DFT results

formula, method, remark, result
the reaction Mo((CH3)3CN)2(N(CH3)2)2* → Mo((CH3)3CN)(N(CH3)2)2* + (CH3)3CN* on Mo(110), harmonic transition-state theory on r2SCAN+rVV10//rev-vdW-DF2, the same calculation in rev-vdW-DF2 missed its lab check on barriers, "log10(k_1/s⁻¹), forward step, T = 200 °C 8.8; log10(k_1/s⁻¹), forward step, T = 300 °C 9.6; log10(k_1/s⁻¹), forward step, T = 400 °C 10.3; log10 of the reverse rate constant in s⁻¹ at 300 °C, per site at unit coverages -7.7; log10 of the reactive sticking probability at 300 °C 0.0"
the reaction CH3NC(CH3)NCH* → CH3NC(CH3)NC* + H* on Ru(10-15), harmonic transition-state theory on rev-vdW-DF2, this method missed its lab check on barriers, "log10(k_1/s⁻¹), forward step, T = 200 °C 10.8; log10(k_1/s⁻¹), forward step, T = 300 °C 11.4; log10(k_1/s⁻¹), forward step, T = 400 °C 11.8; log10 of the reverse rate constant in s⁻¹ at 300 °C, per site at unit coverages 6.0"